Computed values

RPBE ΔSCF on r2SCAN+rVV10 geometries gives an O atom (in C5H7O2; bonded to C, and to Ru of the surface; O-C 1.31 Å, O-surface Ru 2.03 Å) of the adsorbed product of the step Cu(acac)2 → Cu(acac)* + acac* on adsorbate-free Ru(0001) (at a coverage of 0.99/nm²) (remark: its lab check passed, but had no case like this; the product may have lower forms) a core-level O 1s binding energy (from the Fermi level, calibrated to one measured line) of 530.54 eV. HSE06 ΔSCF on r2SCAN+rVV10 geometries gives an O atom (bonded to C; O-C 1.16 Å; one of 2 alike) of gaseous dicobalt octacarbonyl (Co2(CO)8) (isolated molecule) a core-level O 1s binding energy (from the vacuum level, calibrated to one measured line) of 538.60 eV and a core-level O 1s binding-energy shift (relative to O bonded to 2 H in gaseous H2O) of -1.30 eV. HSE06 ΔSCF on r2SCAN+rVV10 geometries gives a surface O atom (bonded to Si, and to Ga of the adsorbate; 0.3 Å below the adsorbate-free surface's top heavy atom) beside the adsorbed product of the step Ga-O-H* + Hf(NMe2)4 → Ga-O-Hf(NMe2)3* + HNMe2 (earlier: GaMe3 binds at O-H and loses Me as CH4, then H2O replaces the grafted group's Me with OH, releasing CH4 (twice)) on α-cristobalite SiO2(101) with 4.9 single silanols per nm² (coverage 0.61 per nm²) (remark: its lab check passed, but had no case like this; the product may have lower forms) a core-level O 1s binding energy (from the vacuum level of the adsorbate-free surface, calibrated to one measured line) of 536.86 eV and a core-level O 1s binding-energy shift (relative to the substrate's own line) of -1.09 eV. r2SCAN ΔSCF on r2SCAN+rVV10 geometries predicts that an O atom (bonded to C, and to 2 Mo of the surface) of intact adsorbed MeCHO on Mo(110)-(2×1) with 0.5 ML of O in threefold hollow sites (at a coverage of 0.89/nm²) has a core-level O 1s binding energy (from the Fermi level, calibrated to one measured line) of 531.12 eV. HSE06 ΔSCF on r2SCAN+rVV10 geometries predicts that a surface O atom (bonded to 3 Al, and to In of the adsorbate; 0.2 Å below the adsorbate-free surface's top heavy atom; one of 3 alike) beside reacted InMe3 (split into CH3In (on O) and 2 × CH3 (on Al)) on bare alpha-Al2O3 (0001) (at a coverage of 0.73/nm²) (remark: its lab check passed, but had no case like this; other products may be lower) has a core-level O 1s binding energy (from the vacuum level of the adsorbate-free surface, calibrated to one measured line) of 535.78 eV and a core-level O 1s binding-energy shift (relative to the substrate's own line) of 0.54 eV. HSE06 ΔSCF on r2SCAN+rVV10 geometries predicts that a surface O atom (bonded to H and Hf, and to In of the adsorbate; 0.1 Å above the adsorbate-free surface's top heavy atom) beside intact adsorbed InMe3 on hydroxylated monoclinic HfO2 (-111) facet with 2.3 terminal OH and 2.3 μ-OH groups per nm² (at a coverage of 0.76/nm²) (remark: its lab check passed, but had no case like this) has a core-level O 1s binding energy (from the vacuum level of the adsorbate-free surface, calibrated to one measured line) of 536.42 eV and a core-level O 1s binding-energy shift (relative to the substrate's own line) of 1.23 eV. HSE06 ΔSCF on r2SCAN+rVV10 geometries predicts that a surface O atom (bonded to 2 Zr, and to Zr of the adsorbate; 0.4 Å below the adsorbate-free surface's top heavy atom) beside the adsorbed product of the step (O)2Zr(C5H5)(NMe2)* + H2O → (O)2Zr(C5H5)(OH)* + HNMe2 (earlier: ZrCp(NMe2)3 binds at O-H and loses NMe2 as HNMe2, then the grafted group loses NMe2 as HNMe2 to another O-H) on hydroxylated monoclinic ZrO2(-111), with 4.5 bridging OH per nm² (coverage 0.75 per nm²) (remark: its lab check passed, but had no case like this; the product may have lower forms) has a core-level O 1s binding energy (from the vacuum level of the adsorbate-free surface, calibrated to one measured line) of 534.32 eV and a core-level O 1s binding-energy shift (relative to the substrate's own line) of -0.31 eV. HSE06 ΔSCF on r2SCAN+rVV10 geometries predicts that a surface O atom (bonded to Zn and Ga, and to C of the adsorbate; 0.5 Å below the adsorbate-free surface's top heavy atom) beside intact adsorbed CO2 on a-InGaZnO4 (6.9 OH/nm²) (at a coverage of 0.86/nm²) (remark: its lab check passed, but had no case like this; one small patch, and a learned potential made the glass; the surface is metastable, as it has a lower form; at best metastable, as a reacted form is lower; a bond of the surface opens) has a core-level O 1s binding energy (from the vacuum level of the adsorbate-free surface, calibrated to one measured line) of 536.82 eV and a core-level O 1s binding-energy shift (relative to the substrate's own line) of 2.28 eV.